Simulation summary

| Compound | Symmetry | Case | Theory | Result |
|---|---|---|---|---|
| monoclinic CsRbPdSe2 | C2/m | C2/m ordering, 43% unlike pairs | r2SCAN | volume 31.2 Å³/atom |
| hexagonal ordered Ba0.5Sr0.5RuO3 | P6_3/mmc | pressure: 4 GPa | r2SCAN | lattice constant a 5.621 Å; lattice constant c 9.316 Å; density 6.816 g/cm³; mean distance to the nearest neighbour 2.140 Å; shortest distance from O to its first shell of neighbours 1.961 Å; longest distance from O to its first shell of neighbours 1.990 Å |
| WCl6 | R-3 | at 6 GPa | HLE17 | hole mass (harmonic mean over directions) 0.820 m_e |
| AgBC4N4 | P-43m | +1.6% biaxial strain in the (001) plane, other dimensions held | LDA | energy relative to the unstrained cell 2.957 meV/atom; mean in-plane stress, positive in tension 1.582 GPa |